Simulation summary

With HSE, we obtain for a Si atom (bonded to 1 N at 1.85 Å and 3 Si at 2.33 to 2.45 Å; bonded to the added N; 2.4 Å into the Si from the interface) at a Si dangling bond (backed by three Si) with N in place of the Si (charge 0; 1.8 Å into the Si from the interface) in a stack of nitrided SiO2 film on the Si(001) substrate (remark: one small model of the interface) an intrinsic-atomic-orbital (IAO) charge of Si (ground state) of 0.35 e.